First-principles data

We ran DFT (PBEsol) on Li1 Se2 Zr1 [P-3m1] (+1.5% uniaxial strain along [0001], other dimensions held) and found that its lowest zone-center optical phonon frequency (negative if imaginary) is 142.8 cm⁻¹.
We ran rSCAN on Ca1 In4 Sb2 [R-3m] and found that its DOS near E_F (about ±0.2 eV) is 0.550 states/eV per atom.
When Cu1 Pd2 Sc3 [P4/mmm] is calculated with DFT (PBEsol) (remark: without LO-TO splitting), the top zone-centre optical mode is 260 cm⁻¹.
We ran r2SCAN meta-GGA on Al1 In1 S4 Zn1 [I-4] (+1.5% biaxial strain in the (100) plane) and found that its E_strained − E_unstrained is 1.986 meV atom⁻¹ and its average in-plane normal stress (+ tensile, − compressive) is 0.915 GPa.